Computed values

Compound & Space group & System & Functional & Remark & Result \\
\hline
Mn2Fe3Si & P4mm & - & r2SCAN & - & formation energy -0.12 eV per atom \\
cubic calcium fluoride (111)/cubic silicon(111) junction & - & - & r²SCAN+rVV10 & - & shortest distance across the interface 3.35 Å \\
PaNi$_{2}$OsBe$_{2}$ (041) & Cmmm, no. 65 & spin-paired calculation & r2SCAN & - & workfunction 4.28 eV \\
Ga0.75In0.25As–In0.3125Al0.4375Ga0.25P heterointerface (substrate: Ga0.75In0.25As(001)) & - & - & HSE06+SOC & - & electron barrier from Ga0.75In0.25As into In0.3125Al0.4375Ga0.25P 0.400 eV; hole barrier from Ga0.75In0.25As into In0.3125Al0.4375Ga0.25P 0.553 eV; calculated bandgap of Ga0.75In0.25As 0.883 eV; calculated bandgap of In$_{0.3125}$Al$_{0.4375}$Ga$_{0.25}$P 1.84 eV \\
fcc gold(111)/rhombohedral Ga$_{7}$Te$_{10}$(01$\bar{1}$2) stack & - & - & r²SCAN+rVV10 with HSE06 band edges & this method failed a lab check: a barrier's change between two metals on one substrate & n-type barrier height 0.772 eV; p-type barrier height 0.715 eV \\
P4/mbm Mo3B2(110) on Fm-3m MgO(100), fit 2 & - & - & r²SCAN+rVV10 & this method failed a lab check: work of separation & work of separation (WoS) 1.28 J/m2 \\
monoclinic Pd$_{7}$Se$_{2}$(001)/tetragonal tin dioxide (100) junction & - & - & r²SCAN+rVV10 & - & shortest distance across the interface 2.14 Å; interface dipole potential -1.53 eV \\
amorphous Sc0.5Y0.5O1.09N0.27 on 4H-SiC & - & - & dielectric-dependent PBE0 & a learned potential made the glass & calculated band gap of the dielectric 4.12 eV \\
ordered CaTe$_{0.125}$S$_{0.875}$ & Fm$\bar{3}$m, no. 225 & - & r2SCAN & - & net magnetization 0.00 μB/atom \\
rhombohedral LiPb(10$\bar{1}$1)/rock-salt lithium fluoride (100) junction & - & - & r²SCAN+rVV10 & this method failed a lab check: work of separation & work of separation (WoS) 0.248 J/m2 \\
β-Ga$_{1.75}$Al$_{0.25}$O$_{3}$–β-AlGaO$_{3}$ heterointerface (substrate: β-Al$_{0.75}$In$_{0.25}$GaO$_{3}$(001)) & - & - & a dielectric-dependent hybrid+SOC & this method failed a lab check: barrier for holes & hole barrier from β-Ga1.75Al0.25O3 into β-AlGaO3 0.0927 eV \\
cubic potassium chloride (110) deposited on cubic cadmium selenide (110), lattice match 3 & - & - & r²SCAN+rVV10 with HSE06 band edges & - & hole barrier from KCl into CdSe -2.66 eV; electron barrier from CdSe into KCl 2.54 eV \\
AlGaAs$_{2}$(001) covered by Ti$_{5}$Ge$_{3}$ & - & - & r²SCAN with HSE06 band edges & this method failed a lab check: a barrier's change between two contacts on one III–V crystal; this method failed a lab check: a barrier's change between two nitrides or other such compounds on Si or Ge & n-type barrier height 0.809 eV; p-type barrier height 0.930 eV \\
ilmenite-type calcium stannate (0001) deposited on cubic lead telluride (111) & - & - & r²SCAN+rVV10 with HSE06 band edges & - & hole barrier from CaSnO$_{3}$ into PbTe -2.73 eV; electron barrier from PbTe into CaSnO$_{3}$ 1.69 eV \\
tetragonal calcium molybdate (101) deposited on scheelite calcium tungstate (101), lattice match 2 & - & - & r²SCAN+rVV10 with HSE06 band edges & - & hole barrier from CaMoO$_{4}$ into CaWO$_{4}$ -0.117 eV; electron barrier from CaWO$_{4}$ into CaMoO$_{4}$ -0.878 eV \\
rhombohedral gallium oxide (01$\bar{1}$2) deposited on rhombohedral ZnPdF$_{6}$(01$\bar{1}$2) & - & - & r²SCAN+rVV10 with HSE06 band edges & - & hole barrier from Ga$_{2}$O$_{3}$ into ZnPdF$_{6}$ 0.784 eV; electron barrier from ZnPdF$_{6}$ into Ga$_{2}$O$_{3}$ 1.52 eV \\